Computed values

## H interstitial in a TiN(001)/monoclinic ZrO2(010)/TiN(001) stack containing 5.5 additional O per nm², in monoclinic ZrO2, 10.9 Å from the outermost electrode plane at interface 1, 9.2×10¹³ cm⁻²
LAK results
remark: one site in one model
charge state at the electrode's Fermi level: 1 e
number of Bader electrons that the electrode gains from the defect: 0.37
Bader charge of the H atom: 0.58 e

## oxygen vacancy in TiN(001)/m-HfO2(010)/TiN(001) stack (+7.5 O/nm²), distance to the outermost electrode plane 10.0 Å, interface 1, in HfO2 (monoclinic), coordination 3 Hf, sheet density 9.4×10¹³ cm⁻²
r²SCAN results
remark: one site in one model; another charge is nearly as low
charge state at the electrode's Fermi level: 1 e
number of Bader electrons that the electrode gains from the defect: 0.34
shortest distance across the vacancy, Hf-Hf: 3.46 Å

## Al_Si in the Mo(110)/a-SiO2/Mo(110) stack with 1.8 excess O per nm², N = 8.9×10¹³ cm⁻², a-SiO2 site coordinated to 4 O, 6.6 Å from the electrode's outermost plane at interface 1
r²SCAN results
remark: one site in one model
charge state at the electrode's Fermi level: -1 e
number of Bader electrons that the electrode gains from the defect: -0.40
Bader charge of the Al atom: 2.61 e
length of the Al atom's shortest bond, to O: 1.74 Å

## Cl on O's site in a stack of amorphous SiO2 between Ru(0001) electrodes with 1.1 more O per nm², 9.8 Å from the electrode's outer plane at interface 2, in the amorphous SiO2, at a site bonded to 2 Si, 10.5×10¹³ per cm²
r²SCAN results
remark: one site in one model; the defect moves or rebonds away from this site; another charge is nearly as low
charge state at the electrode's Fermi level: 0.00 e
number of Bader electrons that the electrode gains from the defect: -0.01
Bader charge of the Cl atom: -0.77 e
length of the Cl atom's shortest bond, to Si: 2 Å